DFT results

When an In substitutional on Hf adjacent to a Nb substitutional on Hf in monoclinic HfO2 [P21/c] (lowest formation energy configuration for each q) is calculated with HSEsol (remark: not checked against measurements), the relaxation volume (charge +1, Fermi level at the valence band top) is -1.3 Å³ and the relaxation volume (charge +1, Fermi level at the conduction band bottom) is 0.5 Å³.
We ran r²SCAN+rVV10 on Ga/Gd co-doped zinc-blende AlN (8.33% Ga and 8.33% Gd, as fractions of cation sites) (zero external stress, random alloy modelled by one Al40Ga4Gd4N48 SQS) and found that its volume per cation site is 22.08 Å³.
We ran HSEsol on a Sn substitutional on Zn adjacent to a Zn vacancy in ZnO (lowest formation energy configuration for each q) (remark: not checked against measurements) and found that its lowest principal value of the elastic dipole (positive if it expands the crystal) (charge +2, Fermi level at the valence band top) is -0.1 eV, its middle principal value of the elastic dipole (positive if it expands the crystal) (charge +2, Fermi level at the valence band top) is 13.4 eV and its highest principal value of the elastic dipole (positive if it expands the crystal) (charge +2, Fermi level at the valence band top) is 13.6 eV.
When a gain peak (mostly the C-O stretch of O bonded to C and Hf) in the infrared difference spectrum (after less before, reacting groups only, field normal to the surface, 20 cm-1 line width) of the step O-H* + Hf(OiPr)4 → O-Hf(OiPr)3* + iPrOH on α-cristobalite SiO2(101) with 4.9 single silanols per nm² (1.6 nm² cell) is calculated with r²SCAN+rVV10 (remark: such values missed their lab check in r2SCAN+rVV10; the product may have lower forms), the harmonic wavenumber is 1164 cm-1.
We ran r²SCAN+rVV10 on rescaled rev-vdW-DF2 geometries on one Sc atom filling a single Ta vacancy 3.3 Å beneath the Si-terminated (10-12) facet of TaSi2 (remark: the same calculation in rev-vdW-DF2 missed its lab check on pure metals) and found that its substitution energy (Sc taken from solid Sc, Ta returned to solid Ta) is 0.33 eV and its segregation energy (from the like site 4.2 Å deep, negative if this site is favored) is -0.24 eV.
We ran DFT (LDA) on perovskite-phase BaTiO3 with Na occupying 1 of the Ba sites and Ta occupying 1 of the Ti sites in 8 formula units (disorder modeled by one quasirandom supercell at zero stress) (remark: not checked against measurements) and found that its energy relative to 0.875 perovskite BaTiO3 + 0.125 perovskite NaTaO3 is 48.3 meV per formula unit.
We ran ωB97M-V//ωB97X-D3(BJ) on gaseous GaMe3(py) (name: trimethyl(pyridine)gallium) (remark: not checked against measurements) and found that its vertical ionization energy is 8.50 eV, its adiabatic ionization energy is 7.43 eV, its vertical electron affinity is 0.11 eV, its adiabatic electron affinity is 0.56 eV and its anion vertical detachment energy is 0.82 eV.
We ran PBE0-D3(BJ)/SMD//B3LYP-D4 on H2O2/HF oxidation of the Ge-H bond in the SiGe cluster model GeH2(SiH3)-H, in water (+3 explicit H2O, [preassociated etchant] = 1 M, one-step oxidation) (remark: this method missed its lab check) and found that its Gibbs energy of the reactant complex relative to the separated reactants (25 °C) is 24.1 kJ/mol, its Gibbs energy of the transition state relative to the separated reactants (Ge-O forms, H-O forms, Ge-H breaks, O-O breaks and H transfer, 25 °C) is 120.7 kJ/mol and its Gibbs energy of the product complex relative to the separated reactants (25 °C) is -342.0 kJ/mol.
We ran DFT-r2SCAN on migration of the Ir interstitial in trigonal W2C [P-31m] and found that its Bader charge of Ir (in the lowest state) is -0.56 e, its magnetic moment of Ir (in the lowest state) is 0 μB, its relaxation volume (in the lowest state) is 15.3 Å³, its shortest Ir-C distance (in the lowest state) is 2.13 Å and its shortest Ir-W distance (in the lowest state) is 2.51 Å.
We ran LAK on r²SCAN geometries on an O atom (bonded to 1 In, 1 Ga and 1 Zn; to 2 In and 1 Ga without the defect; 2.71 Å from the defect) at an O vacancy with one H 2.2 Å away (charge -1; as H on metal; the missing O was bonded to 3 In and 1 Ga; the metals nearest to the vacant site are Ga at 1.6 Å, In at 2.2 Å, In at 2.5 Å, In at 2.5 Å and Ga at 3.4 Å) in amorphous In-Ga-Zn oxide (In:Ga:Zn = 2:1:2) (remark: such values missed their lab check; a learned potential made the glass; it may ionize in a larger cell; metals trap two of the electrons, and in HSE06 such forms are almost never as stable as charge +1) and found that its quadrupole coupling C_Q of ¹⁷O is -3.79 MHz.
We ran r²SCAN + T-matrix and Boltzmann transport on an Y substitutional on B in c-BAs (q = +2, Y relaxed off-site, no electron–phonon scattering, defect density 1e20 cm⁻³) (remark: this method missed its lab check on dopants that give free carriers; rough, as its electronic state depends on the k-points; sensitive to a small gap between the defect's levels) and found that its lattice thermal conductivity at 200 K is 103 W/(m K), its lattice thermal conductivity at 400 K is 70.8 W/(m K) and its lattice thermal conductivity at 600 K is 58.8 W/(m K).
When Ba-substituted Pbca ZrO2 (antipolar orthorhombic), Ba/(all cations) = 6.25%, compensating O vacancy site fraction = 3.12% (on a (001) polar-phase template at +2% epitaxial strain, in its own energetically favored orientation, one Zr30Ba2O62 quasirandom configuration) is calculated with DFT-PBEsol (remark: not checked against measurements), the energy relative to the polar Pca21 film is -32.8 meV per formula unit.